First-principles data

Compound  System  Theory  Remark  Quadrupole coupling C_Q of ¹⁷O [MHz]
a-InGaZnO4 (cooling rate 270 K/ps)  O atom (bonded to 1 In and 2 Ga; 2.35 Å from the defect) at an O vacancy (charge 0; the missing O was bonded to 1 In, 2 Ga and 1 Zn; nearest metals Ga at 1.5 Å, Zn at 1.7 Å, Ga at 2.4 Å, In at 2.5 Å and In at 3.5 Å)  HSE06 on r2SCAN geometries  such values missed their lab check; a learned potential made the glass  5.86